Task: estimate the r2SCAN result for Cl substituting for Ru at the coincidence interface of RuAl(110) with N-terminated TiN(111) (one solute atom per 1.64 nm², matched at 13:21 surface cells, rotated by 11.3°, TiN strained by 1.7% and -1.2%) (remark: this method missed its lab check; an idealized interface, with no sites tried inside the TiN; the host has moments that may be an artifact).
Answer: change in ideal work of separation per segregant atom, Rice-Wang thermodynamic model, segregant on the RuAl fracture surface (negative if embrittling) -2.63 eV and ΔW_sep/A, solute on the RuAl fracture surface -0.26 J/m^2

Q: What does ωB97M-V//ωB97X-D3(BJ) give for the gas-phase dissociation Sn(O)Me2⁺ → SnMe2 + O⁺ (remark: not checked against measurements; the ion is at best metastable)?
A: The ΔE_diss(0 K) is 9.21 eV.